Computed values

r2SCAN gives N1 W2 (P6₃/mmc) ((10-10) plane strained biaxially by +4.5%, remaining dimensions unchanged) (remark: without LO-TO splitting) a highest zone-center phonon of 457 cm⁻¹.
LDA gives CoFCl (P21/m) a largest spin moment on one atom of 2.537 μB.